{"formula": "tetragonal ThSbSe", "sg": "P4/nmm", "xc": "HSEsol", "mass per unit volume [g/cm^3]": 9.26, "decomposition energy (negative if stable) [meV atom⁻¹]": 27}
{"formula": "SOBr2", "sg": "Pca21", "xc": "r²SCAN+D4", "mass per unit volume [g/cm^3]": 3.16, "decomposition energy (negative if stable) [meV atom⁻¹]": 13}
{"formula": "tetragonal SrFe2Se4", "sg": "I-4", "xc": "r²SCAN", "mass per unit volume [g/cm^3]": 4.43, "decomposition energy (negative if stable) [meV atom⁻¹]": 35, "cohesive energy E_c [eV per atom]": 3.92}
{"formula": "monoclinic Li4Pt5O12", "sg": "C2/c", "xc": "r²SCAN", "mass per unit volume [g/cm^3]": 8.40, "decomposition energy (negative if stable) [meV atom⁻¹]": -9, "cohesive energy E_c [eV per atom]": 4.41}
{"formula": "tetragonal VMo2Si6", "sg": "I4/mmm", "case": "nonmagnetic calculation", "xc": "r²SCAN", "mass per unit volume [g/cm^3]": 5.80, "cohesive energy E_c [eV per atom]": 5.33, "total density of states (TDOS) at E_F [per eV per atom]": 0.23}
{"formula": "tetragonal Sr2Ag2In", "sg": "P4/mbm", "xc": "r²SCAN", "mass per unit volume [g/cm^3]": 5.82, "decomposition energy (negative if stable) [meV atom⁻¹]": 53, "cohesive energy E_c [eV per atom]": 2.69, "total density of states (TDOS) at E_F [per eV per atom]": 0.57}
{"formula": "triclinic Ra2BaUO6", "sg": "P1", "xc": "r²SCAN", "mass per unit volume [g/cm^3]": 7.26, "cohesive energy E_c [eV per atom]": 5.93}
{"formula": "monoclinic Cs2FeTiO4", "sg": "C2", "xc": "r²SCAN+U", "mass per unit volume [g/cm^3]": 3.98}
{"formula": "NaIr3B2", "sg": "P6/mmm", "xc": "r²SCAN", "mass per unit volume [g/cm^3]": 13.22, "total density of states (TDOS) at E_F [per eV per atom]": 0.363}
{"formula": "hexagonal GdAl2", "sg": "P6/mmm", "xc": "GGA-PBE", "mass per unit volume [g/cm^3]": 5.44, "decomposition energy (negative if stable) [meV atom⁻¹]": 43, "cohesive energy E_c [eV per atom]": 4.00, "total density of states (TDOS) at E_F [per eV per atom]": 0.42, "expt.": "GdAl2 (Fd-3m): density = 5.689 g/cm³ (X-ray density)"}
{"formula": "rhombohedral CeIr3", "sg": "R-3m", "xc": "GGA-PBE", "mass per unit volume [g/cm^3]": 16.45, "decomposition energy (negative if stable) [meV atom⁻¹]": -14, "cohesive energy E_c [eV per atom]": 7.20, "total density of states (TDOS) at E_F [per eV per atom]": 0.92}
{"formula": "Cs2MgPuO6", "sg": "I4/mmm", "xc": "r²SCAN", "mass per unit volume [g/cm^3]": 6.02, "decomposition energy (negative if stable) [meV atom⁻¹]": 193, "cohesive energy E_c [eV per atom]": 4.46, "total density of states (TDOS) at E_F [per eV per atom]": 0.19}
{"formula": "K3AgCrO5", "sg": "Cmcm", "xc": "r²SCAN+U", "mass per unit volume [g/cm^3]": 3.14}
{"formula": "α-GeTe", "sg": "R3m", "xc": "GGA-PBE", "mass per unit volume [g/cm^3]": 5.90, "decomposition energy (negative if stable) [meV atom⁻¹]": -83, "cohesive energy E_c [eV per atom]": 3.17, "expt.": "density = 6.2 g/cm³ (approximate), cohesive energy = 589 kJ/mol, or 3.05 eV per atom (heats of formation)"}
{"formula": "monoclinic NpPS", "sg": "P2_1/m", "xc": "r²SCAN", "mass per unit volume [g/cm^3]": 8.03, "decomposition energy (negative if stable) [meV atom⁻¹]": -66, "cohesive energy E_c [eV per atom]": 5.20, "total density of states (TDOS) at E_F [per eV per atom]": 0.15}
{"formula": "monoclinic CsMn3O6", "sg": "Cm", "xc": "r²SCAN+U", "mass per unit volume [g/cm^3]": 4.17, "decomposition energy (negative if stable) [meV atom⁻¹]": -18}